Calculated properties

O vacancy complexed with NH near the o-Hf0.5Zr0.5O2(100)/a-SiO2 heterointerface, offset 0.3 Å from interface no. 1 toward the interior of the orthorhombic Hf0.5Zr0.5O2 by HISS (remark: one site in one model; shallow levels aren't counted; the passivant doesn't stay bonded at the defect; the defect moves or rebonds away from this site; includes a wider rearrangement of the stack; a more oxidized form may be more stable; its depth differs with its charge) => stable charge state with the Fermi level at the VBM of orthorhombic Hf0.5Zr0.5O2 6 e, preferred charge state with EF at the bottom of the conduction band of orthorhombic Hf0.5Zr0.5O2 -1 e